With DFT (r2SCAN), we obtain for Ag3 F7 Ti1 in R3m a cell volume per atom of 13.2 A^3/atom.
With rVV10, we obtain for Li1 Na1 Nb2 S4 in P-3m1 a Debye temperature derived from elastic moduli of 453.6 K.
Calculations on Ca2 Eu1 Sn4 in Immm with hybrid DFT (HSE06) yield a theoretical band gap of 0.00 eV.
With DFT (PBEsol), we obtain for rock-salt tin monoselenide (under biaxial strain of +0.75% in the (111) plane) an a of 5.961 Å, a mass per unit volume of 6.200 g/cc, a mean distance to the closest neighbouring atom of 2.981 Å, a shortest center-to-vertex distance in the Se coordination polyhedron of 2.981 Å, a longest Se bond length in the first coordination shell of 2.981 Å and a perpendicular strain ε_⊥ along the (111) normal of -0.811 %. In experiments on unstrained SnSe (halite, Fm-3m), a = 6.02 Å (298 K). In experiments on unstrained SnSe (orthorhombic, Pnma), the density is 6.18 g/cm³.
Calculations on Al5 Ti1 Zn2 in C2/m (under biaxial strain of -1% in the (010) plane) with DFT (PBEsol) yield a DOS near E_F (about ±0.2 eV) of 0.345 states/eV per atom, a ΔE vs. the undeformed cell of 1.922 meV/atom and a mean biaxial stress (tension positive) of -1.967 GPa.
Calculations on ZrRu2Sn in Fm-3m with hybrid DFT (HSE06) (remark: doubtful) yield a theoretical band gap of 0.51 eV.
Calculations on Ag7 O12 Pr1 in Im-3 (+2.25% strain along [110], no Poisson relaxation) with SevenNet-l3i5 (machine-learned potential) yield a ΔE vs. the undeformed cell of 0.409 meV/atom and a uniaxial stress σ (positive in tension) of 1.906 GPa.
With hybrid DFT (HSE06), we obtain for CrB in P63/mmc (remark: doubtful: it includes the strain energy of another functional's geometry) a formation energy per atom of 0.68 eV/atom. In experiments on CrB (Cmcm), the formation enthalpy is -75.31 kJ/mol (298 K).
With HSE12s+SOC, we obtain for Ni1 Pd1 Pt1 Si2 in Pmc2_1 (under biaxial strain of +2.4% in the (100) plane, other dimensions fixed) a theoretical band gap of 0.00 eV.
With PBEsol+D3, we obtain for H1 I1 Na2 in P4/mmm a C13 of 6.82 GPa, a C33 of 46.16 GPa, a C44 of 7.80 GPa, a 50th-percentile optical transition energy of 6.244 eV, a Poisson's ratio from the Hill-averaged bulk and shear moduli of 0.254 and a longitudinal sound speed in the polycrystalline material of 3.635 km/s.
Calculations on Cu4Hf2Se5S in Pm with hybrid DFT (HSE06) yield a theoretical lowest direct bandgap of 1.266 eV and a 50th-percentile optical transition energy of 4.273 eV.
Calculations on cesium tetrafluoroaluminate in P4/mbm (fixed RbAlF4 cell) with DFT (PBEsol) yield a theoretical band gap of 7.44 eV.
With SevenNet-l3i5 (machine-learned potential), we obtain for Hf1 N4 W1 Zr2 in C2/m a bulk modulus B_0 of 256 GPa.
Calculations on S2 Se4 Ta1 W2 in P3m1 with SCAN yield a DOS near E_F (about ±0.2 eV) of 0.436 states/eV per atom.
Calculations on CsNaOsO4 in I-4 (+2% uniaxial strain along [001]) with hybrid DFT (HSE06) yield a mean transverse strain ε_trans of -0.646 %.
Calculations on Mn1 O3 Zr1 in R3c with PET-OMat-S (machine-learned potential) yield a cell volume per atom of 12.5 A^3/atom.
With DFT (PBEsol), we obtain for Al1 Co5 in P4/mmm a magnetic moment of 1.22 Bohr magnetons per atom.
With GFN1-xTB (tight binding), we obtain for Nb6 W1 in R-3 a cell volume per atom of 18.6 A^3/atom.
With DFT (PBEsol), we obtain for GeHf6C6Sn in R3m a DOS near E_F (about ±0.4 eV) of 0.231 states/eV per atom.
With DFT (LDA), we obtain for Ca1 La2 O4 in Fd-3m (fixed CaY2O4 cell) a theoretical band gap of 3.45 eV.
With DFT (r2SCAN), we obtain for Sr2PdH4 in I4/mmm an average electron effective mass of 0.43 mₑ.
With EAM (force field), we obtain for CoAu7 in I4/mmm (remark: doubtful) a bulk modulus B_0 of 175 GPa.
With MS1, we obtain for AgCu3Bi3 in I4mm a DOS near E_F (about ±0.2 eV) of 0.392 states/eV per atom.
Calculations on S3 Se1 V1 W1 in P3m1 (at a pressure of 2 GPa) with MS-PBEl yield a theoretical band gap of 0.00 eV.
With WC, we obtain for Ti2TaIr in Ama2 (remark: doubtful: it includes the strain energy of another functional's geometry) a formation energy per atom of -0.57 eV/atom.
Calculations on Al4 Co1 Cu3 Ta4 in Amm2 with MACE-MPA-0 (machine-learned potential) yield a minimum optical phonon frequency ω_min at the Γ point (imaginary modes negative) of 75.36 cm^-1.
With hybrid DFT (HSE06), we obtain for NaLiBeGeSe4 in I-4 (+0.5% uniaxial strain along [001]) a mean transverse strain ε_trans of -0.171 %.
With PET-OMat-S (machine-learned potential), we obtain for La2 Pb1 Ru2 Si1 in P4mm a formation energy per atom of -0.48 eV/atom.
With SevenNet-l3i5 (machine-learned potential), we obtain for Pd5 Si1 in C2/m a cell volume per atom of 15.0 A^3/atom.
With r²SCAN+D3(BJ), we obtain for C3 S8 in P-1 (at a pressure of 4.5 GPa) a minimum optical phonon frequency ω_min at the Γ point (imaginary modes negative) of 57.96 cm^-1.
Calculations on Hg1 Pb1 Se3 Sn1 in P2_1/m with PBE0 yield a theoretical lowest direct bandgap of 1.651 eV.
With DFT (PBEsol), we obtain for beta-cesium lead bromide (-1% uniaxial deformation along [100]) a theoretical lowest direct bandgap of 1.565 eV.